Simulation summary

* NiAs-type MoN in P63/mmc: r²SCAN lattice parameter along the a axis 2.853 Å, unit cell dimension c 5.675 Å, density 9.125 g cm⁻³, average nearest-neighbor distance ⟨d<sub>NN</sub>⟩ 2.174 Å, shortest N–neighbor distance in the first coordination shell 2.174 Å, longest center-to-vertex distance in the N coordination polyhedron 2.174 Å [expt.: MoN (hexagonal): density = 9.2 g/cm³ (298 K)]
* Sc<sub>2</sub>PtPd in No. 225: PET-OMAD-S (machine-learned potential) (remark: without LO-TO splitting) top zone-centre optical mode 252 1/cm